Calculated properties

Within DD-r2SCANH, B₂Br₃I₃ [P-6] (at 1 GPa) is found to have a calculated band gap of 4.61 eV.

Within HSE06, Ni5CoPd3Pt [Pmm2] (remark: doubtful: the cell isn't fully relaxed) is found to have a calculated band gap of 0.00 eV.

Within HSE06, Ba₂ZrS₂Te₂ [I4/mmm] (+1.5% uniaxial strain along [001]) is found to have a calculated band gap of 0.63 eV.

Cd₃Zn₃Se₅Te [P3m1] (+1.6% biaxial strain in the (0001) plane) was studied in HSE06, where its calculated band gap equals 1.38 eV.

Within r2SCAN+SOC, Ti₂Pd₃Au₄ [C2/m] (on the lattice of Hf2Pd3Au4) is found to have a calculated band gap of 0.00 eV.

Cd₄SnO₅ [I4] was studied in MS2, where its calculated band gap equals 1.07 eV.

Within OFR2, Cd₂Zn₅Se₇ [R3m] is found to have a calculated band gap of 0.96 eV.

YP₅ [P2₁/m] (+1% uniaxial strain along [100]) was studied in HSE06, where its calculated band gap equals 0.70 eV.